Simulation summary

[HSE] K2ZnSiO4 (space group Pca21): enthalpy of formation = -2.21 eV atom⁻¹
[DD-RSH-CAM with spin-orbit coupling] cubic ordered Hg0.75Zn0.25S (space group P-43m): computed excess of the smallest direct bandgap over the fundamental bandgap at the DD-RSH-CAM level = 0.00 eV
[derived from HSE06, and from the study of self-trapping (r²SCAN, with the carrier's self-interaction removed), with any spin-orbit correction] orthorhombic magnesium orthovanadate (space group Cmce): computed E_g (incl. any SOC shift) − STH level depth = 3.26 eV
[r²SCAN] monoclinic Ag13Ga5 (space group Pm), (100) face: surface energy per unit area = 0.92 J m-2
[r²SCAN] tetragonal LaMnCuP2 (space group I-4m2), (001) face: work function Φ = 1.60 eV
[r²SCAN] hexagonal V36Rh17GeC18 (space group P-6m2): bulk elastic modulus = 255 GPa
[the study of doping limits (r²SCAN+rVV10, against HSE06's band edges)] trigonal Sn2As2Te5 (space group P-3m1): n-type doping limit below the conduction band minimum = 0.58 eV, E_pin(p-type) − E_VBM = -0.30 eV, lower of the n-type and p-type doping limits = -0.30 eV
[r²SCAN+U] triclinic BaNi4O8 (space group P-1): ρ_calc = 4.76 g/cm^3, formation energy with respect to competing phases = 41 meV per atom